BiSb₃SeTe₅, 2D sheet, uniaxial strain of +4% in the sheet plane, transverse to the shortest primitive vector, no Poisson relaxation by DFT-PBEsol (remark: doubtful) → electron affinity 4.65 eV
CdO₆Sn₅, 2D sheet, biaxial in-plane strain ε = +1.6% by DFT-r2SCAN (remark: doubtful) → electron affinity 3.11 eV
ordered W₀.₅Mo₀.₅S₁.₅Te₀.₅, 2D sheet, biaxial in-plane strain ε = +3.2% by HSE06@PBE (remark: doubtful) → electron affinity 4.60 eV
ordered AsSbS₀.₅Te₂.₅, 2D sheet by DFT-r2SCAN → electron affinity 4.08 eV
ordered MoSSe₀.₅Te₀.₅, 2D sheet by DFT (LDA) (remark: doubtful) → electron affinity 4.47 eV
PbFCl, sheet by DFT (LDA) → electron affinity 3.98 eV
ordered W₀.₅Mo₀.₅O₃, 2D sheet, biaxial in-plane strain ε = +1% by DFT-PBEsol (remark: doubtful) → electron affinity 7.57 eV
ordered W₀.₅Mo₀.₅S₁.₅Se₀.₅, 2D sheet, uniaxial strain of +2% in the sheet plane, transverse to the shortest primitive vector by optB86b-vdW (remark: doubtful) → electron affinity 4.47 eV
Hf4ZrSe10, sheet, +0.75% biaxial strain in its plane by DFT-PBEsol → electron affinity 5.05 eV
antimony trisulfide (Sb₂S₃), 2D sheet, uniaxial ε = +0.8% along the shortest lattice translation by DFT-r2SCAN → electron affinity 4.15 eV
InSiTe3, sheet, +3% biaxial strain in its plane by HSEsol → electron affinity 4.56 eV
titanium disulfide (TiS₂), 2D sheet by DFT-r2SCAN → electron affinity 5.75 eV